DFT results

We ran r²SCAN on Fe2GeO5 [#15] (remark: not an altermagnet) and found that its spin polarisation of the current along its most favourable direction is 0.00 %, its largest altermagnetic band splitting is 0.00 eV and its mean altermagnetic band splitting is 0.000 eV.
When Ni2O5As [#15] is calculated with r2SCAN+U (remark: not an altermagnet), the spin polarisation of the current along its most favourable direction is 0.00 %, the largest altermagnetic band splitting is 0.00 eV and the mean altermagnetic band splitting is 0.000 eV.